| formula | space group | system | functional | remark | net moment [μB/atom] |
|---|---|---|---|---|---|
| Fe5Ir | Cmmm | - | HISS | - | 2.58 |
| Ca2RuCuO6 | R3, rhombohedral | - | HSE06 hybrid DFT | doubtful | 0.10 |
| GdNbO4 | P2/c | (010) surface, 10.9 Å film | HSE03 | - | 1.17 |
| GdPtSi | I41md, tetragonal | - | HSE06 hybrid DFT | - | 2.44 |
| MnNiSn | F-43m, cubic | (110) surface plane, thickness t = 10.2 Å | r2SCAN meta-GGA | - | 1.35 |
| YMn2Si2 | I4/mmm, tetragonal | (100) surface plane, thickness t = 3.8 Å | TM | - | 1.09 |
| Hf3Mn2Ag | P4/mmm | (110) surface, 4.4 Å film | WC | - | 0.45 |
| MoMn2Al | P4/mmm, tetragonal | (110) surface plane, thickness t = 6.2 Å | r2SCAN meta-GGA | doubtful | 1.47 |
| CuAsF5 | C2/c, monoclinic | 2D slab, 1L nanosheet | rVV10 | not the ground state | 0.14 |
| IrCoGe2 | P4/mmm, tetragonal | (110) surface plane, thickness t = 4.1 Å | PBEsol+SOC | - | 0.26 |
| Fe2Co3Pt5 | P4/mmm, tetragonal | - | HSE12 | - | 1.50 |
| Cu4MnSe4 | I-42m, tetragonal | - | BLYP | - | 0.33 |
| TaVCrC2 | R3m, rhombohedral | (11-20) surface plane, thickness t = 8.9 Å | DFT (PBEsol) | - | 0.11 |
| RhPt2Ni2Al5 | - | (110) thin film, thickness ≈ 8 Å, indices referred to the ordered cell, Co substituted for the outermost Pt | HSE06 hybrid DFT | - | 0.12 |
| Fe2CuAl3 | P4/mmm, tetragonal | - | r2SCAN meta-GGA | - | 0.62 |
| Ag2Cu2TeO6 | - | (010) film, about 9 Å thick (on the ordered crystal's own axes), with Cr for the outermost Cu | r2SCAN meta-GGA | - | 0.27 |
| CoPt4Ni | P4/mmm, tetragonal | (110) surface plane, thickness t = 5.7 Å | AM05 | - | 0.62 |
| DyAl3 | Pm-3m, cubic | (111) surface plane, thickness t = 9.7 Å | r2SCAN meta-GGA | - | 1.25 |
| TiFe2Co5 | I4/mmm, tetragonal | (100) surface plane, thickness t = 3.9 Å | r2SCAN meta-GGA | doubtful | 1.61 |
| EuFe2Si2 | I4/mmm | - | PBEsol+U+SOC | - | 1.43 |
| fluorite NpO2 | - | (311) surface plane, thickness t = 8.0 Å | HLE16 | - | 1.00 |
| Fe3Pt2Ni | C2/m, monoclinic | (100) surface plane, thickness t = 19.2 Å | r2SCAN meta-GGA | - | 1.77 |
| Ni5Cu | P4/mmm, tetragonal | - | HSE12s | doubtful: the cells may be in different spin or electronic states, so their differences needn't come from the stated change | 0.83 |
| CrPt5 | P4/mmm, tetragonal | (110) surface plane, thickness t = 3.8 Å | r2SCAN meta-GGA | doubtful: the cells may differ in a second way, such as a distortion that only some of them made, so their differences needn't come from the stated change | 0.42 |